Formula  System  Method  Remark  Energy of the transition state less that on the clean surface, both relative to the gas [eV]
HCOOH* dissociation to HCOO* and H* on the PhEt-covered Ru(10-15) surface (1.8 PhEt/nm²)  1.69 nm² cell, PhEt: ethylbenzene  rev-vdW-DF2  this method missed its lab check on clean surfaces' barriers; the clean surface's cell may differ in width  0.08